First-principles data

| crystal | space group | system | functional | remark | result |
|---|---|---|---|---|---|
| distrontium cuprate | Immm | +1% biaxial strain in the (010) plane | r2SCAN | - | lowest ω_opt(Γ) (< 0 if imaginary) 117.6 1/cm |
| LiAuO₂ | C2/m | - | PBEsol | without LO-TO splitting | top zone-centre optical mode 566 1/cm |
| HZO | Cmmm | - | PBEsol | without LO-TO splitting | top zone-centre optical mode 784 1/cm |
| Rb3K3Hg3Te2Se | Imm2 | - | HSE06 | - | calculated Eg 2.46 eV |
| Cs₃Rb₃Cl₂Br₄ | C2 | - | MACE-MPA-0 (machine-learned potential) | - | Voigt–Reuss–Hill shear modulus 5.89 GPa; E_VRH 15.24 GPa; highest phonon frequency at q = 0 for the cell used in the calculation 107.0 1/cm; mixing energy relative to Cs₃ClBr₂ and Rb₃ClBr₂ in the Immm structure 4.714 meV/atom; Hill-averaged Poisson ratio 0.293; longitudinal wave velocity of the polycrystalline aggregate 2.480 km/s |
| Ge₅SiN₈ | R3̄m | - | PBEsol | - | harmonic average of the effective mass of holes over crystal directions 0.758 m₀; Voigt–Reuss–Hill shear modulus 178.7 GPa; E_VRH 431.0 GPa; stiffness matrix element C11 524.1 GPa; stiffness matrix element C12 127.2 GPa |
| AlB₃N₃Sb | Cm | - | PBEsol | - | atomic volume 12.3 Å³ per atom |
| InSiTe₃ | C2/m | - | HSE06 | - | calculated Eg 1.11 eV |
| SiGe₇ | R3 | - | PET-OMat-S (machine-learned potential) | - | highest phonon frequency at q = 0 for the cell used in the calculation 332.4 1/cm; mixing enthalpy (reference states: Si and Ge, both in space group Ia3̄) 12.55 meV/atom |
| Cd₂MgS₂Te | Imm2 | - | PET-OMAD-S (machine-learned potential) | - | bulk modulus K 50 GPa |
| Sc₅In₃N₈ | Pmmm | - | OFR2 | - | atomic volume 11.8 Å³ per atom |
| Ta₂SiGe₃ | Cm | - | HISS+SOC | - | density of states within about 0.2 eV of the Fermi energy 0.208 states/eV per atom |